Calculated properties

1. NaCl-type barium sulfide, under uniaxial strain of +2% in the [110] direction, other dimensions fixed: PW91 energy relative to the unstrained structure 2.863 meV/atom, applied uniaxial stress (σ > 0 for tension) 1.400 GPa
2. YSi2TaO8 (I-4m2), +2% uniaxial strain along [100]: GGA-PBE energy relative to the unstrained structure 4.214 meV/atom, applied uniaxial stress (σ > 0 for tension) 6.099 GPa
3. In<sub>5</sub>P<sub>4</sub>As (Imm2), -3% strain applied along the [010] axis: GFN1-xTB (tight binding) energy relative to the unstrained structure 5.171 meV/atom, applied uniaxial stress (σ > 0 for tension) -2.043 GPa
4. MgSc<sub>2</sub>C<sub>2</sub> (P-6m2), +1% isotropic strain within the (0001) plane: MACE-MPA-0 (machine-learned potential) energy relative to the unstrained structure 2.052 meV/atom, average in-plane stress (tensile positive) 2.160 GPa
5. Ni<sub>3</sub>Cu<sub>3</sub>Sn<sub>2</sub> (Pmm2), +1% isotropic strain within the (100) plane: PET-OMat-S (machine-learned potential) energy relative to the unstrained structure 1.714 meV/atom, average in-plane stress (tensile positive) 2.027 GPa
6. TiTaN (Cmmm), +5.4% shear strain between [100] and [001]: MACE-MPA-0 (machine-learned potential) energy relative to the unstrained structure 14.35 meV/atom, τ 6.536 GPa
7. lanthanum stannate (Fd-3m), -4.5% isotropic strain within the (001) plane: PET-MAD-S 1.6+D3(BJ) (machine-learned potential) energy relative to the unstrained structure 52.36 meV/atom, average in-plane stress (tensile positive) -14.05 GPa
8. Cd3ZnS2Se2 (R3m), -3% biaxial strain in the (11-20) plane: PET-OMat-S (machine-learned potential) energy relative to the unstrained structure 12.51 meV/atom, average in-plane stress (tensile positive) -2.501 GPa
9. PtNiGeSi (Pm), (010) biaxial strain, ε<sub>∥</sub> = -1.5%, ε<sub>⊥</sub> = 0: MACE-MPA-0 (machine-learned potential) energy relative to the unstrained structure 7.229 meV/atom, average in-plane stress (tensile positive) -5.576 GPa
10. bismuth telluroiodide, nanosheet, both in-plane lattice constants changed by +1%: GGA-PBEsol energy relative to the unstrained structure 1.001 meV/atom, mean in-plane 2D stress (positive = tensile) 0.348 N/m
11. Cd<sub>4</sub>HgTe<sub>5</sub> (Imm2), +1.5% strain applied along the [100] axis: SevenNet-l3i5 (machine-learned potential) energy relative to the unstrained structure 0.828 meV/atom, applied uniaxial stress (σ > 0 for tension) 0.482 GPa
12. potassium hexachloroniobate(V) (F-43m), (001) biaxial strain, ε<sub>∥</sub> = +2.4%, ε<sub>⊥</sub> = 0: LDA energy relative to the unstrained structure 3.524 meV/atom, average in-plane stress (tensile positive) 0.789 GPa
13. lanthanum yttrium oxide (P3m1), -2% strain applied along the [0001] axis: GGA-PBEsol energy relative to the unstrained structure 1.979 meV/atom, applied uniaxial stress (σ > 0 for tension) -1.967 GPa
14. 1T-SnSSe, -1.6% isotropic strain within the (0001) plane: PET-OMat-S+D3(BJ) (machine-learned potential) energy relative to the unstrained structure 5.695 meV/atom, average in-plane stress (tensile positive) -2.510 GPa
15. cubic Rb<sub>2</sub>KInF<sub>6</sub>, (001) biaxial strain, ε<sub>∥</sub> = +3.6%, ε<sub>⊥</sub> = 0: SevenNet-l3i5 (machine-learned potential) energy relative to the unstrained structure 10.94 meV/atom, average in-plane stress (tensile positive) 2.163 GPa
16. zirconium titanate (Pmn2<sub>1</sub>), sheared by +6.75% between the [100] and [010] axes: r²SCAN energy relative to the unstrained structure 5.305 meV/atom, τ 1.338 GPa
17. GeSi<sub>13</sub> (R3m), under uniaxial strain of -3% in the [1-100] direction, other dimensions fixed: Tersoff (force field) energy relative to the unstrained structure 10.30 meV/atom, applied uniaxial stress (σ > 0 for tension) -5.516 GPa
18. InGa<sub>3</sub>O<sub>6</sub> (R3), -1.2% strain applied along the [0001] axis: PET-OMAD-S (machine-learned potential) energy relative to the unstrained structure 0.949 meV/atom, applied uniaxial stress (σ > 0 for tension) -2.590 GPa
19. HfSnO<sub>4</sub> (P2<sub>1</sub>/m), +1% isotropic strain within the (010) plane: PET-OMat-S (machine-learned potential) energy relative to the unstrained structure 1.727 meV/atom, average in-plane stress (tensile positive) 2.263 GPa
20. lead selenide, nanosheet, uniaxial ΔL/L<sub>0</sub> = -0.5% along the in-plane direction orthogonal to a shortest lattice vector: r²SCAN energy relative to the unstrained structure 0.151 meV/atom, uniaxial membrane stress (negative in compression) -0.175 N/m
21. TaVO5 (P21/m), +6.75% shear strain between [100] and [010]: PET-OMAD-S (machine-learned potential) energy relative to the unstrained structure 7.760 meV/atom, τ 3.273 GPa
22. 4H-silicon carbide (P6<sub>3</sub>mc), +1.2% isotropic strain within the (0001) plane: WC energy relative to the unstrained structure 4.804 meV/atom, average in-plane stress (tensile positive) 6.848 GPa
23. Sn<sub>2</sub>SiGeO<sub>8</sub> (Immm), (001) biaxial strain, ε<sub>∥</sub> = -2.25%, ε<sub>⊥</sub> = 0: rigid-ion Morse (force field) energy relative to the unstrained structure 24.80 meV/atom, average in-plane stress (tensile positive) -18.05 GPa
24. Cs<sub>2</sub>LaTa<sub>2</sub>O<sub>8</sub> (P4/mmm), +0.8% strain applied along the [100] axis: MACE-MPA-0 (machine-learned potential) energy relative to the unstrained structure 0.550 meV/atom, applied uniaxial stress (σ > 0 for tension) 1.223 GPa